Calculated properties

At the HSE06 on r²SCAN geometries level, an O atom (bonded to 4 In at 2.10 to 2.28 Å) in amorphous InGaO_x (In/Ga = 3/1) (quenched, defect-free, sample ID 6) (remark: such values missed their lab check; a learned potential made the glass) shows a ¹⁷O quadrupolar coupling constant C_Q of 2.86 MHz.
At the rev-vdW-DF2//r²SCAN+rVV10 level, the reaction Br* + H* → HBr(g) (recombinative desorption) at the two atoms of one dimer (Ge-Br and Ge-H) on otherwise Cl-saturated Ge(001)(2×1) (surface cell area 2.56 nm²) (remark: r2SCAN+rVV10 missed its lab check on barriers) shows a ΔE‡ of 1.26 eV, an E$_a$,rev (from adsorbed products) of 0.10 eV and an energetic span of the reaction path, desorption included (largest rise from any state to a later one) of 1.71 eV.
According to r²SCAN, a defect pair of N on the O site and Ga on the Ge site (N$_{O}$–Ga$_{Ge}$) in tetragonal GeO$_2$ (charge +4, C1 symmetry, local vibrational mode: the 2nd highest of 2 found about its light atoms, mainly a stretch of O-N) (remark: its lab check passed, but had no case like this) has a harmonic frequency of 1169 cm^-1, a harmonic vibrational frequency with the defect's ¹⁴N replaced by ¹⁵N of 1144 cm^-1 and an ω$_{harm}$ (¹⁶O→¹⁸O, one O at 1.28 Å from defect N) of 1150 cm^-1.
According to r²SCAN, KTaO$_3$(100) (#221) (cubic perovskite structure, 16.0 Å slab, relaxed in the 1×1 cell, cut between atomic planes 2.00 Å apart, with K and O outermost on one side and Ta and O on the other, on the side cut with K and O outermost, for the O atom 2.18 Å below the outermost atom) (remark: may depend on the slab's thickness) has an outward relaxation relative to the bulk-terminated position of -0.02 Å, an in-plane displacement from the bulk position of 0.00 Å, a partial charge from Bader analysis of -1.27 e and a minimum O-Ta distance of 2.003 Å.
According to ωB97M-V//ωB97X-D3(BJ), the gas-phase dissociation SbH2(OtBu) → SbH2 + OtBu (remark: not checked against measurements) has a 0 K bond dissociation energy of 2.69 eV.
According to r²SCAN ΔSCF on r²SCAN+rVV10 geometries, an F atom (bonded to 3 La of the surface) of reacted F2 (split into 2 × F (on La)) on bare hexagonal La2O3(0001) (coverage 0.83 per nm²) (remark: its lab check passed, but had no case like this; other products may be lower; a little less sure, as it converged slowly) has a F 1s BE (vs. E$_{vac}$ of the adsorbate-free surface, one-point calibration to experiment) of 688.12 eV.
At the PBE0-D3(BJ)//ωB97X-D3(BJ) level, the gas-phase protolysis BBr3 + CH3CH2OH → BBr2OCH2CH3 + HBr shows a reaction enthalpy ΔH$_r$ (298 K) of -77.1 kJ mol⁻¹.
At the r²SCAN on r²SCAN+rVV10 geometries level, an N atom (bonded to 3 C; one of 2 alike) of intact adsorbed 1,3-dimethylimidazol-2-ylidene on hydroxylated (-111) face of monoclinic-phase ZrO$_2$ bearing 4.5 bridging OH groups per square nanometer (0.75 nm⁻² coverage) (remark: a bond of the surface opens) shows a ground-state q$_{Bader}$(N) of -1.31 e, a final-state partial charge on N from Bader analysis, including the charge of the core hole of -1.21 e, a screening electrons gained by the adsorbate with the core hole (Bader count, which overstates charge transfer) of 0.15 and a range (max − min) of N 1s shifts over like atoms in the initial-state approximation of 0.10 eV.